Computed values

formula	symmetry	system	method	remark	result
SmCu4Ag	F-43m	-	DFT-r2SCAN	-	shear modulus 39 GPa; Young's modulus 106 GPa
Sc3SiS2	#164	-	DFT-r2SCAN	-	density 3.35 g/cm³; energy above competing phases 61 meV/atom; cohesive energy 5.43 eV/atom; states at Fermi level 0.33 per eV per atom
MgCu2-type BaPt2	-	neutral vacancy on the platinum sublattice, Pt-rich conditions	DFT-r2SCAN	-	formation energy 1.62 eV
Zr3SnO8	P-43m	interstitial Li	the study of a defect (r2SCAN, against HSE06's band edges)	-	defect's formation energy in mid-gap, under the growth that favours it 0.79 eV; interstitial's formation energy in mid-gap, from its element -1.19 eV
LiCdAsO4	#62	-	r2SCAN+rVV10	-	net magnetic moment 0.00 μB/atom
Cd12Zn3PdTe16	#121	-	DFT-HSE06	-	calculated band gap 0.40 eV
Er3Cu3Sb4	#220	-	a search for surface states (r2SCAN)	may differ on a face or cut of like energy; a narrow gap among heavy atoms, without spin-orbit coupling; 4f levels left out	calculated semilocal surface band gap 0.07 eV
ScIn3S6	R3	-	r2SCANh	-	net magnetic moment 0.00 μB/atom
Pd7Au5(310) surface	#12	-	DFT-r2SCAN	-	surface energy 1.31 J/m2
CdAlSbTe	#25	-	HSE06+D3	-	net magnetic moment 0.00 μB/atom
BaRe2O8	P-3m1	-	DFT-r2SCAN	-	formation energy -2.17 eV/atom
yttrium carbodiimide (Y2(CN2)3)	#167	-	r2SCAN (on a learned potential's structures, which DFT didn't relax again where its forces were small, with any size correction from that potential's own relaxations)	-	migration barrier for interstitial Cu along the easiest path 0.774 eV
NaGdCoWO6	#4	-	DFT-r2SCAN	-	formation energy -2.50 eV/atom
YCu2Al5	Immm	pair: Al Cu	PET-MAD, in a cluster expansion on structures that the potential relaxed and DFT didn't	-	disordering temperature by a learned potential's cluster expansion 3260 K; share of antisites at 1000 K by a learned potential's cluster expansion 0.2 %; ordering energy by a learned potential's cluster expansion 153 meV per atom
Ta3MnRu4(001) surface	#47	-	DFT-r2SCAN	-	adsorption energy of whole H2O in r2SCAN -1.13 eV
FeCuGa	#129	-	DFT-r2SCAN	-	net magnetic moment 0.80 μB/atom
HgCd2O3	R-3m	-	G0W0 with the Wannier-Mott model (from r2SCAN)	with the binding by the Wannier-Mott model	energy of the lowest direct exciton by G0W0 and the Bethe-Salpeter equation 1.37 eV
Be35PdO36	#8	-	DFT-r2SCAN	-	net magnetic moment 0.00 μB/atom
low-temperature tetragonal La2NiO4(001) surface	-	-	r2SCAN+U	-	surface energy 1.14 J/m2
Sc4Ga2O	#139	-	r2SCAN+rVV10	-	bulk modulus 96 GPa
inverse spinel zinc orthostannate	#91	-	DFT-r2SCAN	-	hole hopping barrier 0.04 eV
Ba3Nb5O15	#127	-	DFT-r2SCAN	-	calculated band gap 0.00 eV
Cu2HgSiTe3S(010) surface	#8	-	DFT-r2SCAN	on (010), next to Cu, Hg and Te	energy of H2's fragments side by side in r2SCAN 0.60 eV
Rb2HgO2	I4/mmm	-	DFT-r2SCAN	-	depth of the self-trapped hole's level 0.90 eV; hole self-trapping energy 0.34 eV